When the (110) surface of LaRhGe (C2/m) (8.2 Å film) is calculated with DFT (LDA), the electronic DOS in a window of about ±0.2 eV centered on the Fermi energy is 0.884 states/eV per atom.
We ran DFT-HSE06 on BeCdSSe (P3m1) and found that its calculated direct gap Eg,dir is 2.045 eV and its hole effective mass (harmonic mean over directions) is 0.444 m_e.
We ran DFT-PBEsol on a neutral Sn vacancy (site 4 of 6) in Sn6GeSi5 (P3m1) (36-atom cell, from the pure elements) (remark: doubtful) and found that its ΔEf is 0.29 eV.
We ran DFT-r2SCAN on the Pd2Au8Al(100) surface (C2/m, no. 12) (slab thickness = 13.8 Å) and found that its surface energy γ is 1.28 J m-2.
When a H(i)⁰ center in TaRh2Ni (P4/mmm, no. 123) (32-atom host supercell, chemical potentials taken from the elemental phases) is calculated with DFT-r2SCAN, the ΔEf is -0.04 eV.
When the SnGe2SeTe2(010) surface (Cm, no. 8) (slab thickness = 8.3 Å) is calculated with DFT (LDA) (remark: doubtful: it includes the strain energy of another functional's geometry), the surface energy γ is 0.36 J m-2.
We ran DFT-r2SCAN on a S(O) center in CaNi3O4 (Pm-3n, no. 223) (1 out of 16) and found that its cell parameter a is 5.465 angstrom, its doped-site bond distance d_avg, averaged over the 3 nearest neighbours is 2.079 angstrom and its lattice volume change on a per-atom basis is 3.834 %.
When a Sb(Hg) center (site 2 of 2) in MgHgZnS3 (P3m1, no. 156) (1 out of 6) is calculated with DFT-PBEsol (remark: doubtful: the moment doesn't fit the electron count, so bands are partly filled on this k-mesh), the total spin magnetic moment of the cell is 0.765 Bohr magnetons and the largest single-site spin moment (m_max) is 0.059 Bohr magnetons.
We ran r²SCAN+SOC on a Ru(Zr)⁰ center (7-fold site) in Zr5RuSb3 (P63/mcm, no. 193) (cell size N_atoms = 36) and found that its electronic DOS in a window of about ±0.4 eV centered on the Fermi energy is 0.614 states/eV per atom.
We ran DFT-r2SCAN on Y2MnAsO8 (I-4m2, no. 119) and found that its largest single-site spin moment (m_max) is 1.534 Bohr magnetons.
We ran PBEsol+DMFT on PdPt2AgO6 (Cmmm, no. 65) and found that its calculated VBM–CBM gap is 0.00 eV.
We ran DFT-r2SCAN on a P(O) center (site 3 of 3) in InMoO4F (C2/m, no. 12) (1 out of 16) and found that its substitutional energy is 5.01 eV.